Computed values

[DFT-r2SCAN] Ca₂Cu₄ZnSi₃ (P-4m2): bulk modulus = 95 GPa
[r2SCAN shifted to the HSE06 gap] Li₂CaNpS₄ (I-4m2): calculated onset above band gap = 0.06 eV, onset of direct absorption at 10 per μm = 3.29 eV, direct absorption at 589 nm = 0.00 per μm, efficiency of an ideal solar cell 0.5 μm thick by direct absorption = 13.8 %
[DFT-r2SCAN] V₇W₂Mo₂ (C2/m): resistivity times mean free path along worst axis = 8.45 ×10⁻¹⁶ Ω m², spin polarisation of current = 13 %
[r2SCAN shifted to the HSE06 gap] KInS₂ (R-3m): refractive index at 589 nm (across c) = 2.44, refractive index at 589 nm (along c) = 2.31